DFT results

Within PET-OMat-S (machine-learned potential), a gallium-for-silicon substitution (site 1 of 4) in TiSi₂C₃ (Cm) (1 out of 16) is found to have an energy of substitution of 1.74 eV.